{"formula": "Ba2PbV6O18", "sg": "C222", "xc": "HSE06 hybrid DFT", "density [g/cm³]": 4.254, "mean distance to the nearest neighbour [Å]": 1.781, "lattice constant a [Å]": 8.362, "lattice constant b [Å]": 12.69, "lattice constant c [Å]": 7.912, "mean distance from Ba to its 8 nearest neighbours [Å]": 2.833}
{"formula": "V5W4", "sg": "P-3m1", "xc": "r2SCAN+SOC", "volume [Å³ per atom]": 14.3}
{"formula": "BiN2F5", "sg": "Immm", "xc": "rVV10", "lowest optical phonon at the zone centre (negative if imaginary) [cm⁻¹]": 39.02}
{"formula": "Sr2MgZn", "sg": "R3m", "xc": "r2SCAN meta-GGA", "energy of formation [eV per atom]": -0.06}